Calculated properties

wurtzite GaN (P63mc), B on Ga's site next to a vacancy of Ga, net spin 1 μB at charge -2 and 0 μB at charge -3 by DD-r2SCAN (remark: such values missed their lab check) → FWHM at 0 K of the luminescence from hole capture by a centre of charge -3 0.43 eV
Al(CH₃)(ads) → Al(ads) + CH₃(ads) on Ru(0001) by rev-vdW-DF2 (remark: this method puts whole depositions too far uphill) → energy change of the surface reaction, each species adsorbed on its own 0.19 eV
HCHO on CsCl-type RuSi(110) terminated by both Ru and Si by rev-vdW-DF2 (remark: this method missed its lab check on binding energies) → harmonic free energy of adsorption at 10 Pa and 200 °C 0.34 eV, harmonic free energy of adsorption at 10 Pa and 300 °C 0.60 eV, harmonic free energy of adsorption at 10 Pa and 400 °C 0.85 eV
gas-phase dissociative electron attachment e⁻ + BMe2(StBu) → BMe(StBu)⁻ + CH3 by PBE0-D3(BJ)//ωB97X-D3(BJ) (remark: not checked against measurements) → thermodynamic energy threshold E_thr at 0 K 3.71 eV
Co substituting for Ni at the Σ3 (112)[1-10] symmetric tilt grain boundary in CsCl-type NiAl, 1.24 solute atoms per nm² by GGA-PBEsol (remark: not checked against measurements; the solute's site lies off the boundary plane) → E_seg (best site, relative to the matching site in bulk NiAl, negative if bound) -0.02 eV
reaction TiCpCl3* + H* → TiCpCl2* + HCl* on Al-terminated Al3Ti(110) by rev-vdW-DF2 (remark: this method missed its lab check; only an estimate, as no saddle converged) → activation barrier with respect to the separately adsorbed reactants 0.77 eV
gaseous SiH3SiH, name: silylsilylene by r2SCAN-D4//ωB97X-D3(BJ) (remark: not checked against measurements) → vertical electron affinity 1.75 eV, adiabatic electron affinity 1.90 eV, anion vertical electron detachment energy (VEDE) 1.97 eV
clean (111) surface of iridium, Cl atom (bonded to Al, and to Ir of the surface; one of 2 alike) of intact adsorbed AlCl3, coverage 0.98 per nm² by RPBE ΔSCF on r2SCAN+rVV10 geometries (remark: its lab check passed, but had no case like this) → Fermi-referenced Cl 2p3/2 XPS binding energy calibrated to a single measured peak 198.49 eV
gas-phase dissociative electron attachment e⁻ + TiCl3(StBu) → TiCl3⁻ + StBu by ωB97M-V//ωB97X-D3(BJ) (remark: not checked against measurements; far from the other functionals) → thermodynamic energy threshold E_thr at 0 K 0.32 eV
gaseous Se(NH2)⁺, cation of: amidoselenium by ωB97M-V//ωB97X-D3(BJ) (remark: spin-contaminated) → ground-state multiplicity 1
layered hexagonal (held flat) Al0.67Sc0.33N with P on 8.33% of the anion sites, stress-free, one quasi-random Al32Sc16P4N44 cell by GGA-PBEsol (remark: not checked against measurements) → E − Ewz 146.5 meV per formula unit
H-covered Si(100)-p(2×1) with all dimers doubly occupied (one H per dimer Si), C atom (in C2H6In; bonded to 3 H and In; one of 2 alike) of the adsorbed product of the step Si-H* + InMe3 → Si-InMe2* + CH4, coverage 0.85 per nm² by PBEsol ΔSCF on r2SCAN+rVV10 geometries (remark: not checked against measurements; the product may have lower forms) → shift in carbon 1s binding energy from that of carbon bonded to 3 H and In in trimethylindium vapour -0.98 eV
gaseous SiCpH3, name: (cyclopentadienyl)silane by PBE0-D3(BJ)//ωB97X-D3(BJ) (remark: not checked against measurements) → vertical ionization energy 8.39 eV, adiabatic IP 8.06 eV
gas-phase dissociative ionization e⁻ + SiMe2(SMe) → SiMe(SMe)⁺ + CH3 + 2 e⁻ by B2GP-PLYP-D3(BJ)//ωB97X-D3(BJ) (remark: not checked against measurements) → thermodynamic energy threshold E_thr at 0 K 9.98 eV
a-InGaZnO₄ obtained at a quenching rate of 3 K ps⁻¹, Zn atom (bonded to 6 O; 3.46 Å from the defect) at an O vacancy (charge +2; the missing O was bonded to 2 In and 2 Ga; nearest metals Ga at 2.0 Å, Ga at 2.3 Å, In at 2.5 Å, In at 2.5 Å and Ga at 3.0 Å) by r²SCAN (remark: such values missed their lab check; a learned potential made the glass) → ⁶⁷Zn C_Q 9.9 MHz, η (EFG) 0.36
4H-SiC (P6₃mc), Cl_C defect, in its lowest form at each charge by r²SCAN (remark: not checked against measurements) → relaxation volume in charge state +2 with the Fermi level at the valence band maximum 11.5 Å3, relaxation volume of the defect with charge +2, electron chemical potential at the CBM 12.2 Å3, strain derivative of the defect formation energy, dE_f/dε, for biaxial tension in the (001) plane, q = +2, EF at the VBM -380 meV/%, strain sensitivity of the defect formation energy under [100] uniaxial tensile stress, signed minimum over orientations (q = +2, Fermi level at VBM) -159 meV/%, max. dE_f/dε over orientations (uniaxial stress ∥ [100], tensile ε > 0, q = +2, EF = E_VBM) -139 meV/%